1. Si(100)-(2×1), with one NH2 and one H on each dimer, and every NH2 on the same side of the row, band of the wag of NH2 bonded to Hf and Si (one mode per cell) at the reacting site after the step N-H* + HfCl4 → N-HfCl3* + HCl, 1.2 nm² cell: PBEsol (remark: not checked against measurements; the product may have lower forms; rough, from few k-points) absolute IR intensity A per cell (E ∥ surface, both directions summed) 350 km/mol
2. amorphous SiO₂ surface with 4.1 OH groups per nm², band of the Si-O stretch of OH bonded to Si (mixed with the motion of the slab's own bonds; 3 modes per cell) at the reacting site before the step O-H* + SiH3(NiPr2) → O-SiH3* + HNiPr2, 1.5 nm² supercell: PBEsol (remark: not checked against measurements; one small patch, and a learned potential made the glass) IR intensity per cell from the dynamic dipole normal to the surface 160 km/mol